With HSE06, we obtain for the complex formed by Sc substituting for Mg and Sc substituting for Mg in B1 MgO (charge 0, spin 1, about D2h symmetry, nucleus: O with 6 Mg at 2.08 to 2.11 Å, 4.67 Å from the atom with the most spin, mean of 4 alike) a ¹⁷O A-tensor eigenvalue of smallest magnitude of -0.30 MHz, a ¹⁷O principal hyperfine coupling constant (middle by magnitude) of -0.31 MHz, a ¹⁷O A-tensor eigenvalue of largest magnitude of -0.65 MHz and a core-polarisation term of the isotropic ¹⁷O HFCC of 0.01 MHz.

With r2SCAN+rVV10//rev-vdW-DF2, we obtain for SiH2I2* → SiHI2* + H* on Cl-precovered Co/Si-terminated CoSi(100) (8.5 Cl/nm²) (slab cell with a surface area of 1.17 nm²) (remark: the same calculation in rev-vdW-DF2 missed its lab check on clean surfaces' barriers; the surface itself rearranges; it may split as it lands; the layer rearranges into a higher form than its reference, and a lower one may exist; the slab's lower magnetic state isn't used) an activation energy from the adsorbed reactant of 1.61 eV.

With DD-RSH-CAM, we obtain for Ta substituting for Al in rhombohedral perovskite LaAlO3 (remark: spin-orbit coupling matters here, and is left out; less sure for a partly filled d or f shell; r2SCAN misplaces the host's 4f levels; a charge may not be stable; the host's gap may be too wide) a transition level ε(0/-) measured from the VBM of 6.34 eV and a transition level ε(0/-) measured down from the CBM of 0.08 eV.

With RPBE//rev-vdW-DF2, we obtain for WBr5* + Si* → WBr4* + SiBr* on tetragonal WSi2(112) (Si termination, precovered with 14.5 Si per nm²) (slab cell with a surface area of 1.24 nm²) (remark: the surface itself rearranges; the search may have missed a lower arrangement of the layer; only an estimate, as no saddle converged) a ΔETS relative to the clean surface (gas-phase reference for both) of 0.80 eV.

Calculations on Ir(acac)(CO)2* → Ir(CH3C(O)CC(CH3)O)(CO)2* + H* on Ir(211) with an B precoverage of 2.2 per nm² (1.82 nm² cell, acac: acetylacetonate) with rev-vdW-DF2 (remark: this method missed its lab check on clean surfaces' barriers) yield an activation energy from the adsorbed reactant of 0.98 eV and an energy of the activated complex relative to the reactant in the gas phase of -2.54 eV.

Calculations on a Ga atom (bonded to 4 O; 3.80 Å from the defect) at an O vacancy holding one H (charge +1; as H on metal; the missing O was bonded to 2 Ga and 1 Zn; nearest metals Ga at 1.8 Å, Zn at 2.0 Å, Ga at 2.8 Å, Zn at 3.3 Å and Ga at 3.5 Å) in amorphous mixed oxide of indium, gallium and zinc in the atomic proportions 1:3:2 with LAK on r2SCAN geometries (remark: such values missed their lab check; a learned potential made the glass; includes a lasting rearrangement of the glass) yield a ⁷¹Ga quadrupolar coupling constant C_Q of -11.7 MHz.

With r2SCAN+rVV10, we obtain for t-ZrO2:Gd (P42/nmc) with 12.5% Gd on the cation sublattice and 3.12% charge-compensating V_O on the O sublattice (polar-phase (111) in-plane lattice, ε∥ = 0%, this phase in its lowest-energy epitaxial orientation, single quasirandom Zr28Gd4O62 supercell) (remark: this method missed its lab check; a more distorted form of the stress-free polar phase is lower; the tetragonal cell is distorted, and is tetragonal only on average) a relative energy with respect to the ferroelectric Pca2_1 film of -50.8 meV per formula unit.

Calculations on an ordered alloy with vanadium at a site fraction x = 1/16 on the ruthenium sublattice of Ru (P6_3/mmc, No. 194) (cell formula Ru15V, SG P-6m2, charge 0, tensile axis [0001], other σij = 0) with r2SCAN yield a spacing of the Ru-Ru neighbours stretched most by the load at 10% strain in tension of 2.849 Å, a spacing of the Ru-Ru neighbours stretched most by the load at 10.5% strain in tension of 2.876 Å, a spacing of the Ru-Ru neighbours stretched most by the load at 11.1% strain in tension of 2.911 Å, a spacing of the Ru-Ru neighbours stretched most by the load at 12.5% strain in tension of 2.996 Å and a spacing of the Ru-Ru neighbours stretched most by the load at 15% strain in tension of 3.122 Å.